Computed values

triclinic ordered Ta<sub>0.75</sub>Nb<sub>0.25</sub>SbO [P1] was studied in DFT-PBEsol, where its DOS within ~0.4 eV of E<sub>F</sub> equals 0.415 states/eV per atom. Within DFT-HSE06, orthorhombic Ge<sub>2</sub>MoSiTi<sub>3</sub>W<sub>2</sub> [Amm2] is found to have a DOS within ~0.4 eV of E<sub>F</sub> of 0.502 states/eV per atom, a G<sub>VRH</sub> of 91.48 GPa, a VRH-averaged elastic modulus E of 238.2 GPa, a highest Gamma-point phonon wavenumber of the calculated cell of 469.2 cm-1, a ΔE<sub>mix</sub> vs. P-62m Ti<sub>3</sub>Mo<sub>3</sub>Ge<sub>2</sub>Si and P-62m Ti<sub>3</sub>W<sub>3</sub>Ge<sub>2</sub>Si of -1.562 meV per atom and a Poisson's ratio (Voigt–Reuss–Hill average) of 0.302. Within DFT-PBEsol, orthorhombic Co<sub>2</sub>PtTi [Cmmm] is found to have a DOS within ~0.4 eV of E<sub>F</sub> of 1.002 states/eV per atom, an electron spin polarization in an energy window around E<sub>F</sub> of -35.83 % and a maximum spin magnetic moment on a single atom of 0.881 μB. tetragonal CoNNi<sub>2</sub>Ti [P4/mmm] (same cell size and shape as CoPtNi<sub>2</sub>N) was studied in AM05, where its DOS within ~0.4 eV of E<sub>F</sub> equals 1.401 states/eV per atom and its maximum spin magnetic moment on a single atom equals 0.000 μB. hexagonal C<sub>3</sub>Si<sub>2</sub>Ta [P6<sub>3</sub>mc] was studied in DFT-r2SCAN, where its DOS within ~0.4 eV of E<sub>F</sub> equals 0.263 states/eV per atom. beta-Nb2C [P-31m] was studied in DFT (LDA), where its DOS within ~0.4 eV of E<sub>F</sub> equals 0.503 states/eV per atom. Within DFT-PBEsol, monoclinic CrGe<sub>4</sub>V<sub>3</sub>Zr<sub>4</sub> [C2/m] is found to have a DOS within ~0.4 eV of E<sub>F</sub> of 0.529 states/eV per atom, a G<sub>VRH</sub> of 84.03 GPa, a VRH-averaged elastic modulus E of 215.1 GPa, a highest Gamma-point phonon wavenumber of the calculated cell of 311.0 cm-1, a Poisson's ratio (Voigt–Reuss–Hill average) of 0.280 and a polycrystalline longitudinal elastic wave velocity v<sub>l</sub> of 6.133 km/s. Within LAK, monoclinic ordered La<sub>3</sub>AsSb<sub>0.5</sub>P<sub>0.5</sub>Bi [C2/m] is found to have a DOS within ~0.4 eV of E<sub>F</sub> of 0.143 states/eV per atom. Within DFT-PBEsol, triclinic GePbSi [P-1] is found to have a DOS within ~0.4 eV of E<sub>F</sub> of 0.157 states/eV per atom and a highest Gamma-point phonon wavenumber of the calculated cell of 405.0 cm-1. Within AM05, orthorhombic ordered NbW<sub>0.5</sub>Mo<sub>4.5</sub> [Immm] is found to have a DOS within ~0.4 eV of E<sub>F</sub> of 0.566 states/eV per atom. rhombohedral ordered In<sub>0.5</sub>Ga<sub>0.5</sub>O [R-3m] was studied in DFT-PBEsol, where its DOS within ~0.4 eV of E<sub>F</sub> equals 0.047 states/eV per atom and its highest Gamma-point phonon wavenumber of the calculated cell equals 614.8 cm-1. Within DFT-PBEsol, tetragonal AgCuTi<sub>4</sub>Zr<sub>6</sub> [I4/mmm] is found to have a DOS within ~0.4 eV of E<sub>F</sub> of 1.132 states/eV per atom. orthorhombic Ba<sub>2</sub>Ga<sub>4</sub>InMgZn<sub>2</sub> [C222] was studied in DFT-PBEsol, where its DOS within ~0.4 eV of E<sub>F</sub> equals 0.392 states/eV per atom, its G<sub>VRH</sub> equals 35.71 GPa, its VRH-averaged elastic modulus E equals 86.56 GPa, its highest Gamma-point phonon wavenumber of the calculated cell equals 243.1 cm-1, its ΔE<sub>mix</sub> vs. I-4m2 BaMgZnGa<sub>2</sub> and I-4m2 BaInZnGa<sub>2</sub> equals -11.22 meV per atom and its Poisson's ratio (Voigt–Reuss–Hill average) equals 0.212. tetragonal ordered MnCo<sub>2</sub>Al<sub>1.5</sub>In<sub>1.5</sub> [I4/mmm] was studied in HISS, where its DOS within ~0.4 eV of E<sub>F</sub> equals 0.292 states/eV per atom, its electron spin polarization in an energy window around E<sub>F</sub> equals -37.16 % and its maximum spin magnetic moment on a single atom equals 4.412 μB. Within AM05, cubic Co<sub>4</sub>PdPt [F-43m] is found to have a DOS within ~0.4 eV of E<sub>F</sub> of 1.352 states/eV per atom, an electron spin polarization in an energy window around E<sub>F</sub> of -78.90 % and a maximum spin magnetic moment on a single atom of 1.782 μB. monoclinic ordered Ga<sub>1.5</sub>Al<sub>0.5</sub>Se<sub>0.5</sub>Te<sub>1.5</sub>S [Cm] was studied in vdW-DF2, where its DOS within ~0.4 eV of E<sub>F</sub> equals 0.094 states/eV per atom. Within rVV10, monoclinic PtS<sub>2</sub>SeSnTe [C2/m] (+2.4% axial strain in the [010] direction) is found to have a DOS within ~0.4 eV of E<sub>F</sub> of 0.219 states/eV per atom, a strain energy of 3.621 meV per atom and an axial stress under uniaxial loading (tensile positive) of 1.895 GPa. Within optB86b-vdW, tetragonal AuCaY<sub>2</sub>Zn<sub>2</sub> [I4mm] is found to have a DOS within ~0.4 eV of E<sub>F</sub> of 0.716 states/eV per atom. Within DFT-r2SCAN, TaNb3V [Cm] is found to have a DOS within ~0.4 eV of E<sub>F</sub> of 1.411 states/eV per atom, a highest Gamma-point phonon wavenumber of the calculated cell of 200.2 cm-1 and a ΔE<sub>mix</sub> vs. I4/m TaNb<sub>4</sub> and I4/m TaV<sub>4</sub> of 34.73 meV per atom. Pd2Ni4ZnCd5 [I4/mmm] (at 1.5 GPa) was studied in LDA (VWN), where its DOS within ~0.4 eV of E<sub>F</sub> equals 0.423 states/eV per atom. Within optB88-vdW, TiNbTa4C6 [C2/m] is found to have a DOS within ~0.4 eV of E<sub>F</sub> of 0.320 states/eV per atom. orthorhombic ordered ZrVAl<sub>0.75</sub>Ga<sub>0.25</sub> [Amm2] was studied in DFT-r2SCAN, where its DOS within ~0.4 eV of E<sub>F</sub> equals 0.952 states/eV per atom. Within vdW-DF-cx, monoclinic Hf<sub>2</sub>PtSe<sub>8</sub>Sn [P2/m] (+2.4% [100] uniaxial strain, lateral dimensions fixed) is found to have a DOS within ~0.4 eV of E<sub>F</sub> of 0.270 states/eV per atom. Within DFT-r2SCAN, tetragonal Be<sub>2</sub>OTe [P-4m2] is found to have a DOS within ~0.4 eV of E<sub>F</sub> of 0.097 states/eV per atom. ZrPtSe2Te2 [Pm] was studied in DFT (LDA), where its DOS within ~0.4 eV of E<sub>F</sub> equals 0.242 states/eV per atom. Within DFT-PBEsol, CSi3 [Cm] is found to have a DOS within ~0.4 eV of E<sub>F</sub> of 0.130 states/eV per atom and a highest Gamma-point phonon wavenumber of the calculated cell of 742.7 cm-1. Within DFT-HSE06, tetragonal Co<sub>2</sub>Sc<sub>3</sub>Zn [P4/mmm] is found to have a DOS within ~0.4 eV of E<sub>F</sub> of 0.431 states/eV per atom, an electron spin polarization in an energy window around E<sub>F</sub> of 29.64 % and a maximum spin magnetic moment on a single atom of 1.598 μB. Cu3AuIn8 [Pm-3m] was studied in DFT-PBEsol, where its DOS within ~0.4 eV of E<sub>F</sub> equals 0.320 states/eV per atom, its G<sub>VRH</sub> equals 26.50 GPa, its VRH-averaged elastic modulus E equals 70.67 GPa, its highest Gamma-point phonon wavenumber of the calculated cell equals 172.4 cm-1, its Poisson's ratio (Voigt–Reuss–Hill average) equals 0.334 and its polycrystalline longitudinal elastic wave velocity v<sub>l</sub> equals 3.524 km/s. Within DFT-r2SCAN, trigonal C<sub>6</sub>Ta<sub>3</sub>TiV<sub>2</sub> [P3m1] is found to have a DOS within ~0.4 eV of E<sub>F</sub> of 0.389 states/eV per atom. HfNbSi2O7 [C2] (using the HfVSi2O7 cell parameters) was studied in DFT-PBEsol, where its DOS within ~0.4 eV of E<sub>F</sub> equals 0.415 states/eV per atom. 9R-BaRuO3 [R-3m] (+5.4% shear strain between [1-100] and [11-20]) was studied in DFT (LDA), where its DOS within ~0.4 eV of E<sub>F</sub> equals 0.602 states/eV per atom. Within HISS, monoclinic ordered AlTe<sub>0.5</sub>Se<sub>0.5</sub> [C2] is found to have a DOS within ~0.4 eV of E<sub>F</sub> of 0.323 states/eV per atom and a ΔE<sub>mix</sub> vs. Fm-3m AlTe and Fm-3m AlSe of 13.53 meV per atom.